Computed values

Within r²SCAN, a Zn atom (bonded to 4 O; 3.40 Å from the defect) at interstitial H (charge -1; as H on metal; nearest metals Ga at 1.6 Å, Ga at 2.1 Å, Zn at 3.3 Å, In at 3.3 Å and Ga at 3.3 Å) in amorphous-phase InGaZnO4 (remark: not checked against measurements; a learned potential made the glass; usually not the lowest form at this charge; without the cell's charged background, about 0.2 eV higher per unit of positive charge; with the core hole its sign may differ) is found to have an initial-state chemical shift of the Zn 1s binding energy from its mean in the defect-free film of -0.41 eV and a Zn 1s BE shift (initial state only, same atom, defective minus pristine) of -0.04 eV.